With PET-OMat-S (machine-learned potential), we obtain for Sn3Pb3S2Te4 (Pm) (-0.5% uniaxial strain along [100]) a strain energy E<sub>s</sub> of 0.069 meV/atom and a longitudinal stress in uniaxial tension (+) or compression (−) of -0.143 GPa.
With r²SCAN+D3(BJ)-ATM+SOC, we obtain for V<sub>2</sub>GaC (P6<sub>3</sub>/mmc, no. 194) an atomic volume of 11.7 Å³/atom.
With PBEsol, we obtain for strontium dioxide (C2/c, no. 15) (+1.5% shear strain between [010] and [001]) (remark: doubtful: the differences between the cells may be largely numerical noise or rounding) a directionally averaged hole effective mass (harmonic mean) of 1.641 m_0.
Calculations on In<sub>2</sub>Al<sub>3</sub>PAs<sub>4</sub> (Imm2, no. 44) (+2% biaxial strain in the (001) plane) with PBEsol yield an atomic volume of 24.8 Å³/atom.